First-principles data

Formula, Space group, Method, Result
tetragonal K2PaNbO6, P4mm, hybrid DFT (HSE06), calculated smallest direct gap 4.37 eV; calculated band gap in the presence of spin-orbit coupling 4.24 eV; calculated minimum direct band gap with spin-orbit coupling 4.37 eV
tetragonal Rb2MnF5, P4/mmm, hybrid DFT (HSE06), calculated smallest direct gap 4.11 eV
triclinic C32H30O8S2, P-1, hybrid DFT (HSE06), calculated smallest direct gap 1.15 eV; calculated band gap in the presence of spin-orbit coupling 1.15 eV
orthorhombic K3VSi2O7, Cmcm, hybrid DFT (HSE06), calculated smallest direct gap 3.10 eV
TlLaW2O8, C2/m, DFT (r2SCAN), calculated smallest direct gap 3.36 eV; calculated band gap in the presence of spin-orbit coupling 3.23 eV
tetragonal Ba6Zn6HfS14, I4/mcm, hybrid DFT (HSE06), calculated smallest direct gap 3.01 eV; calculated band gap in the presence of spin-orbit coupling 2.90 eV; calculated minimum direct band gap with spin-orbit coupling 2.90 eV
Li4Mn5O10, P-1, hybrid DFT (HSE06), calculated smallest direct gap 2.72 eV
tetragonal Ti2NiRuSb2, I-42d, DFT (r2SCAN), calculated smallest direct gap 0.71 eV; calculated band gap in the presence of spin-orbit coupling 0.47 eV
orthorhombic Ba2BeO3, Cmce, hybrid DFT (HSE06), calculated smallest direct gap 4.34 eV; calculated band gap in the presence of spin-orbit coupling 4.31 eV
Tl2U3TiO12, R-3m, hybrid DFT (HSE06), calculated smallest direct gap 3.66 eV; calculated band gap in the presence of spin-orbit coupling 2.98 eV; calculated minimum direct band gap with spin-orbit coupling 3.13 eV
Mn3(PO4)2, P21/c, hybrid DFT (HSE06), calculated smallest direct gap 4.89 eV
monoclinic C8H16N4S2, C2/c, hybrid DFT (HSE06), calculated smallest direct gap 2.67 eV; calculated band gap in the presence of spin-orbit coupling 2.65 eV